First-principles data

ωB97M-V//r2SCAN+rVV10 with a CCSD(T) cluster correction gives the reaction O-Sn(NMe2)3* + H2O + H2O → O-Sn(NMe2)2(OH)* + HNMe2 + H2O (co-reactant's ligand exchange; following O-H* + Sn(NMe2)4 → O-Sn(NMe2)3* + HNMe2; the grafted Sn is bonded to one O of the surface) on α-cristobalite SiO2(101) with 4.9 single silanols per nm² (1.63 nm² cell) (remark: not checked against measurements) a co-adsorption energy of both molecules before reaction (negative if bound) of -1.14 eV, a reaction energy (from the separated reactants to the separated products) of -0.13 eV, a reaction energy (from the separated reactants to the adsorbed products, before desorption) of -1.52 eV and a desorption energy of both gaseous products of 1.39 eV. r2SCAN+rVV10 predicts that the etch step (*Si)GeH3 + HF(g) + H2O(g) → *SiH + GeH3F(g) + H2O(g) (HF breaking the last Ge-Si back bond, with H2O as the proton's relay) on Si(111), with one H on each top Si atom (1.15 nm² cell) (remark: not checked against measurements) has a co-adsorption energy of both molecules before reaction (negative if bound) of -0.74 eV, a reaction energy (from the separated reactants to the separated products) of -0.02 eV, a reaction energy (from the separated reactants to the adsorbed products, before desorption) of -0.49 eV and a desorption energy of both gaseous products of 0.47 eV.